Computed values

amorphous Al2O3 with 7.2 OH per nm², reaction [C8H17S]* + MoO2Cl2 → Cl* + [C8H17S]MoO2Cl at a full inhibitor layer of 1-octanethiol (bound by OctSH + OH* → C8H17S* + H2O; 4.5 per nm²), 1.11 nm² cell, gas at 10 Pa by transition-state theory on optB88-vdW//r2SCAN+rVV10 (remark: not checked against measurements; from a constrained structure, not a true saddle; one patch of a glass that a learned potential made; the slab has a lower form; the top may be a constrained point on the way into the layer; with estimated vibrations) => Arrhenius activation energy of the reaction from the adsorbed state at 400 °C 0.40 eV, log10 of the first-order rate constant for reaction of the adsorbed species, in s⁻¹, at 400 °C 9.2, log10 of the reverse rate constant in s⁻¹ at 400 °C 6.9, log10 of the reactive uptake coefficient at 400 °C -4.5